Simulation summary

At the DFT-PBEsol level, ordered NaTlSe2.5S0.5 (Cm) shows a ΔH_f of -0.40 eV atom⁻¹.
Experiment gives unstrained B (phase not stated) a thermal conductivity of 27.6 W/(m K) (300 K). Experiment gives unstrained B (rhombic) a thermal conductivity of 27.4 W/(m K) (298 K). At the PET-OMAD-S (machine-learned potential) level, alpha-elemental boron (-0.75% strain applied along the [11-20] axis) shows a direction-averaged lattice contribution to the thermal conductivity at 300 K of 120.0 W/(m K), a lattice contribution to the thermal conductivity normal to the c axis at 300 K of 104.5 W/(m K), a c-axis lattice thermal conductivity at 300 K of 150.9 W/(m K) and a Tr(κ_L)/3 at 300 K with zero isotopic mass variance of 145.2 W/(m K).